First-principles data

compound  space group  system  method  remark  result
the gas-phase dissociation AlMeI2⁺ → AlI2⁺ + CH3  -  -  ωB97M-V//ωB97X-D3(BJ)  not checked against measurements  energy of dissociation at 0 K 1.52 eV
AlMe3 adsorbed on bare Ag(111)  -  0.87 intact molecules per nm²  r2SCAN+rVV10  -  shortest Al_ads–Ag_surf bond distance 2.92 Å; largest Δr(Al–C) upon adsorption 0.036 Å; largest Δr(C–H) upon adsorption 0.011 Å
Cu  Fm-3m  bound vacancy–carbon pair, carbon uptake from CH<sub>4</sub> with H<sub>2</sub> evolution, at a site bordered by 5 Cu, counting the cost of creating the vacancy  PBEsol on rescaled r2SCAN geometries  not checked against measurements  energy of solution ΔE<sub>sol</sub> (ZPE not included) 5.00 eV; E<sub>sol</sub> incl. r2SCAN ZPE 4.44 eV
amorphous InGaZnO4 of low density (4.75 g/cm³)  -  O atom (of a hydroxyl; neighbours Ga at 1.98 Å (which has 4 O), In at 2.32 Å (5 O); H at 0.962 Å; 0.96 Å from the defect) at interstitial H (charge -1; as a hydroxyl; nearest metals Ga at 2.6 Å, In at 2.9 Å, In at 3.0 Å, Ga at 3.8 Å and Zn at 3.8 Å)  LAK on r2SCAN geometries  such values missed their lab check; a learned potential made the glass; metals trap two of the electrons, and in HSE06 such forms are almost never as stable as charge +1  oxygen-17 quadrupolar coupling C_Q -7.91 MHz; EFG asymmetry parameter η 0.46
dissociation of adsorbed AlH(Me-amd) into adsorbed AlH and adsorbed Me-amd on Al/Sc-terminated Al<sub>3</sub>Sc(111)  -  Me-amd: N,N'-dimethylacetamidinate  r2SCAN+rVV10//rev-vdW-DF2  this method puts whole depositions too far uphill  reaction energy with each species adsorbed separately 0.17 eV
the gas-phase reaction SiMe3(NHEt) → SiMe3 + NHEt  -  -  ωB97M-V//PBE0-D3(BJ)  not checked against measurements  ΔH<sub>diss</sub>(298 K) of the bond 430.9 kJ/mol; Gibbs free energy change of the reaction at 298 K and 1 bar 379 kJ/mol; Gibbs free energy change of the reaction at 500 K and 1 bar 342 kJ/mol; Gibbs free energy change of the reaction at 700 K and 1 bar 305 kJ/mol
aqueous [MoO3(C6H4NO2)(OH)]²⁻  -  distorted octahedral, singlet, ligand bound by 1 carboxyl O and 1 ring N; ligand, in any protonation state: picolinate  B3LYP-D4/C-PCM with no outer waters  -  O–H bond length of the H with the most positive partial charge 0.967 Å; zero-point energy 301.4 kJ/mol; CN_Mo 6
amorphous SiO<sub>2</sub> slab terminated with OH at an areal density of 4.1 nm⁻²  -  etch step (*O)2Si(OH)2 + H2O(g) + H2O(g) → (*O)Si(OH)3 + *OH + H2O(g) (H2O breaking the Si-O back bond, with a second H2O as the proton's relay; once the site has reacted with 1 H2O), surface Si with pre-reaction bonds to O of 1.62, 1.63, 1.63 and 1.64 Å, of which the 1.63 Å one breaks, lateral cell area 1.45 nm²  HSE06-D3(BJ)//r2SCAN+rVV10 with a ωB97M-V cluster correction  r2SCAN+rVV10 missed its lab check on barriers; a higher saddle may lie on the way; one patch of a glass that a learned potential made; one site of one small amorphous model; the surface is metastable, as it has a lower form  energy barrier from the adsorbed reactants to the transition state 1.31 eV; E<sub>TS</sub> (relative to separated reactants) 0.01 eV; transition-state energy relative to the adsorbed products 0.91 eV
m-HfO<sub>2</sub> (-111) slab in vacuum (P21/c, 5 cation layers)  -  surface loading of 6 H<sub>2</sub>O for every 44 Å² of each face  r2SCAN on r2SCAN+rVV10 geometries  the same calculation in r2SCAN+rVV10 missed its lab check  γ<sub>surf</sub> (mean of both faces, relative to the crystal and free H2O at 0 K) -0.89 J m-2; average adsorption energy E<sub>ads</sub> per H<sub>2</sub>O molecule, referenced to the clean slab (negative if favourable) -0.977 eV
first intermediate in the aqueous cleavage of the Si-N bond of Si(NHSiH3)2(OH)-NHSiH3 (a cluster model of silicon nitride) by NH2OH (by its O)  -  3 further explicit waters, etchant at 1 mol/L, associative path; at this point: adduct  ωB97M-V/SMD//B3LYP-D4  -  WBI(Si–N_leaving) 0.70; intrinsic atomic orbital partial charge on the central silicon atom 1.74 e; IAO partial charge of the leaving nitrogen atom -1.18 e
gaseous SiF3Br⁻  -  doublet, anion of: bromotrifluorosilane  ωB97X-D3(BJ)  -  maximum bond angle θ(F-Si-F) 104 degrees
the aqueous reaction HF + Ge(OH)(GeH3)3 → GeH4 + GeF(OH)(GeH3)2  -  undissociated molecules at 1 mol/L in pure water, no explicit solvent  LC-ωPBE-D3(BJ)/SMD//B3LYP-D4  checked against only a few measurements; the continuum hydrates HF too weakly  Gibbs free energy change for the reaction at 25 °C -39.6 kJ/mol
amorphous 1:3:2 indium-gallium-zinc oxide  -  O atom (bonded to 2 Ga and 1 Zn; 3.84 Å from the defect) at an O vacancy holding two H (charge 0; as two H on metals; the missing O was bonded to 2 In and 1 Ga; nearest metals In at 1.8 Å, Ga at 1.8 Å, In at 2.3 Å, Ga at 3.1 Å and Ga at 3.2 Å)  HSE06 on r2SCAN geometries  such values missed their lab check; a learned potential made the glass  oxygen-17 quadrupolar coupling C_Q 5.60 MHz
BeO (wurtzite), Zn content 33.3% of cation sites  -  unstressed, disorder represented by a single Be<sub>32</sub>Zn<sub>16</sub>O<sub>48</sub> quasirandom cell  r²SCAN  not checked against measurements  longitudinal sound velocity v<sub>33</sub>^D 8.96 km/s
gaseous Pt(CH2)(CH3)2Cp  -  -  ωB97X-D3(BJ)  -  permanent electric dipole moment (μ) 1.63 D
H-passivated Si(100)-2×1 surface made up of H–Si–Si–H dimers  -  band of the rock of CH3 bonded to Si (mixed with the antisymmetric Si-C stretch of CH3 bonded to Si; the 2nd highest in wavenumber of 3 such; 2 modes per cell) at the reacting site after the step Si-H* + SiMe3Cl → Si-SiMe3* + HCl, 1.2 nm² supercell  PBEsol  not checked against measurements; the product may have lower forms  infrared band strength per cell for out-of-plane polarisation 0.1 km/mol